face-centered cubic Cu(100) with a commensurate 1×1 adlayer of atomic hydrogen (one atom per cell), primitive surface cell by r2SCAN meta-GGA (remark: the layer's order was imposed) -> mean Cu-H bond length between added atoms and the substrate 1.85 Å